Simulation summary

When a pair made of an oxygen interstitial and a silicon-on-hafnium substitution in polar orthorhombic hafnium oxide in Pca21 (charge -1, spin 1/2, about C1 symmetry) is calculated with PBEsol on HSE06 geometries (remark: this charge is never the stable one; the electron may be partly the host's own), the net spin magnetization summed over all Hf sites is -0.01 electrons, the net spin magnetization summed over all O sites is 1.01 electrons and the net spin magnetization summed over all Si sites is 0.00 electrons.